The (1 1 0) face of RuZn4 [I4/m] was studied in DFT (r2SCAN), where its electron work function equals 3.55 eV.